Simulation summary

Crystal  Symmetry  Case  Method  Strain energy E$_s$ [meV/atom]  Mean in-plane stress (negative in compression) [GPa]
WSSe  R3m  +1.5% biaxial strain in the (0001) plane  r2SCAN+D3(BJ)  6.999  3.901